At the r2SCAN+rVV10 level, Sn2PtTh2Ge [No. 44] (no spin) shows a formation enthalpy of -0.73 eV per atom.
According to r2SCAN+rVV10, the (310) Ir4Ca3Ge4 surface [No. 217] has a γ_surf of 1.55 J m-2.